First-principles data

We ran r2SCAN+U on trigonal Al6Ni2O11 in P-3 and found that its modulus of elasticity in shear is 145.7 GPa and its tensile modulus is 363 GPa.
When cubic GaFe4LiO8 in F-43m is calculated with r2SCAN+U, the modulus of elasticity in shear is 77 GPa and the tensile modulus is 200 GPa.
When rhombohedral W7Mg3N12 in R-3 is calculated with r²SCAN, the modulus of elasticity in shear is 212 GPa and the tensile modulus is 507 GPa.
When tetragonal GaThSi in I4_1md is calculated with r²SCAN, the modulus of elasticity in shear is 42 GPa and the tensile modulus is 111 GPa.
When monoclinic MnHgS2 in C2/m is calculated with r²SCAN, the modulus of elasticity in shear is 16 GPa and the tensile modulus is 42 GPa.
We ran r²SCAN on tetragonal Ni3Cr in I4/mmm and found that its modulus of elasticity in shear is 107 GPa and its tensile modulus is 271 GPa.
When tetragonal Al4Fe3Ge in P4/nmm is calculated with r²SCAN, the modulus of elasticity in shear is 111 GPa and the tensile modulus is 255 GPa.
We ran r²SCAN on monoclinic FeNaO3 in C2/m and found that its modulus of elasticity in shear is 45 GPa and its tensile modulus is 116 GPa.